Simulation summary

According to DFT-PBEsol, AgCuSc2O4 (space group No. 12) has an energy of mixing from ScCuO2 and ScAgO2 in the P63/mmc structure of 13.19 meV/atom and a hole mass (harmonic mean over directions) of 1.292 m_e.
According to DFT (r2SCAN), AgCu3Sc4O8 (space group No. 44) has an energy of mixing from ScCuO2 and ScAgO2 in the P63/mmc structure of 7.028 meV/atom.